| Compound | Case | Theory | Remark | Formation energy taking H2O(g), CH4(g) and H2(g) as reference states [eV] |
|---|---|---|---|---|
| COOH on Ru(10-15) + 1.2 chd/nm² precoverage | 1.69 nm² cell, chd: 1,3-cyclohexadiene | r2SCAN+rVV10//rev-vdW-DF2 | the same calculation in rev-vdW-DF2 missed its lab check on clean surfaces | 0.93 |